When GaVMoC [P-3m1] is calculated with PBEsol, the second-order elastic constant C33 is 329.6 GPa, the second-order elastic constant C44 is 152.0 GPa, the VRH Poisson's ratio is 0.253, the isotropic aggregate V_P is 6.717 km/s, the isotropic aggregate V_S is 3.862 km/s and the Debye temperature Θ_D from the average sound velocity is 553.8 K.
When HgPbBaO2Cl2 [Cm] is calculated with PBEsol, the G_VRH is 13.91 GPa, the isotropic Young's modulus in the Voigt–Reuss–Hill (VRH) scheme is 37.13 GPa, the VRH Poisson's ratio is 0.335, the isotropic aggregate V_P is 2.879 km/s and the isotropic aggregate V_S is 1.436 km/s.
When Pt3Ti2 [Cmcm] is calculated with EAM (force field), the atomic volume is 15.9 A^3/atom.
We ran r2SCAN on PdLaAs [P-6m2] and found that its Debye temperature Θ_D from the average sound velocity is 272.0 K.